Simulation summary

crystal & symmetry & functional & result & measured \\
\hline
La5Re2N9 & I4/mmm & r²SCAN & density 8.40 g/cm³; energy above competing phases 59 meV/atom; cohesive energy 6.05 eV/atom; states at Fermi level 0.11 per eV per atom & - \\
CsCuCd3Te4 & C222 & r²SCAN+rVV10 & density 5.60 g/cm³; cohesive energy 2.68 eV/atom & - \\
AgC2N3 & P3121 & r²SCAN+rVV10 & density 3.60 g/cm³; energy above competing phases 411 meV/atom; cohesive energy 5.11 eV/atom & - \\
monoclinic BiFeO3 & Cc, monoclinic & r²SCAN+U & density 7.65 g/cm³; energy above competing phases 7 meV/atom & BiFeO3 (perovskite, R3c): density = 8.331 g/cm³ (from unit-cell volume) \\
rhombohedral UHf2N2 & R-3m, rhombohedral & r²SCAN & density 13.63 g/cm³; energy above competing phases 94 meV/atom; cohesive energy 6.99 eV/atom; states at Fermi level 0.64 per eV per atom & - \\
NaInSnS4 & Pmma & r²SCAN & density 3.78 g/cm³; energy above competing phases 9 meV/atom; cohesive energy 3.50 eV/atom & NaInSnS4 (hexagonal): density = 3.102 g/cm³ (X-ray density) \\
Cs2Mg(TeO3)2 & P-3m1 & r²SCAN+rVV10 & density 4.99 g/cm³; energy above competing phases 68 meV/atom; cohesive energy 4.05 eV/atom & - \\
orthorhombic CsCuMn2S3 & Fmmm, orthorhombic & GGA-PBE & density 3.88 g/cm³; energy above competing phases -27 meV/atom; cohesive energy 3.81 eV/atom & - \\
monoclinic KSi2As3 & C2/m, monoclinic & r²SCAN & density 3.28 g/cm³; energy above competing phases 38 meV/atom; cohesive energy 3.44 eV/atom & - \\
NaB2H7 & P21212 & r²SCAN & density 0.99 g/cm³; energy above competing phases 47 meV/atom; cohesive energy 3.21 eV/atom & - \\
trigonal CoTiAs2O6 & P-31c, trigonal & r²SCAN+U & density 4.09 g/cm³; energy above competing phases 20 meV/atom & - \\
monoclinic Li4VO4F & P2_1, monoclinic & r²SCAN & density 2.59 g/cm³; energy above competing phases 7 meV/atom; cohesive energy 4.99 eV/atom & - \\
LiMnP & Fddd & r²SCAN+rVV10 & density 3.23 g/cm³; energy above competing phases 19 meV/atom; cohesive energy 3.61 eV/atom & LiMnP (LiMnP type, P4/nmm): density = 3.05 g/cm³ (measured density) \\
cubic KSrMo2O6 & F-43m, cubic & r²SCAN+U & density 5.44 g/cm³; energy above competing phases 18 meV/atom & - \\
orthorhombic HgAuSI & Pbcm, orthorhombic & r²SCAN+rVV10 & density 7.56 g/cm³; energy above competing phases 44 meV/atom; cohesive energy 2.44 eV/atom & - \\
orthorhombic LiVF3 & Fddd, orthorhombic & r²SCAN+rVV10 & density 3.36 g/cm³; energy above competing phases 42 meV/atom; cohesive energy 4.92 eV/atom & - \\
trigonal NiVCl6 & P312, trigonal & r²SCAN+U & density 2.75 g/cm³; energy above competing phases 20 meV/atom & - \\
MnRhSb & F-43m & r²SCAN+rVV10 & density 8.28 g/cm³; energy above competing phases 35 meV/atom; cohesive energy 4.48 eV/atom; states at Fermi level 0.57 per eV per atom & - \\
tetragonal MnAlSi & P4/nmm, tetragonal & r²SCAN+rVV10 & density 4.40 g/cm³; energy above competing phases 51 meV/atom; cohesive energy 4.30 eV/atom; states at Fermi level 0.29 per eV per atom & - \\
orthorhombic NiIr4 & Immm, orthorhombic & r²SCAN & density 20.27 g/cm³; energy above competing phases 19 meV/atom; cohesive energy 6.62 eV/atom; states at Fermi level 1.06 per eV per atom & - \\
monoclinic Ba2FeSnO6 & Cm, monoclinic & r²SCAN & density 6.43 g/cm³; energy above competing phases 25 meV/atom; cohesive energy 5.24 eV/atom & - \\
rhombohedral BaMg4SnSb2 & R-3m, rhombohedral & vdW-DF-cx & density 4.19 g/cm³; energy above competing phases -1 meV/atom & - \\
orthorhombic TiAl & Pmma, orthorhombic & r²SCAN & density 3.84 g/cm³; energy above competing phases 26 meV/atom; cohesive energy 4.56 eV/atom; states at Fermi level 0.47 per eV per atom & TiAl (L1_0, P4/mmm): cohesive energy = 4.51 eV per atom; TiAl (P4/mmm): density = 3.9 g/cm³ \\
tetragonal SrCaMn2O6 & I-42m, tetragonal & r²SCAN+U & density 5.20 g/cm³; energy above competing phases 44 meV/atom & - \\